Calculations on a surface W atom (bonded to 10 W, and to C and Ru of the adsorbate; 0.1 Å above the adsorbate-free surface's top heavy atom) beside intact adsorbed RuCp2 on bare W(110) surface (surface coverage 0.88 nm⁻²) with r²SCAN on r²SCAN+rVV10 geometries (remark: partly dissociated, with a bond stretched by over 18%) yield a net Bader charge of the tungsten atom in the ground state of 0.16 e and an atoms-in-molecules (AIM) charge on W with the core vacancy present and its charge counted of -0.42 e.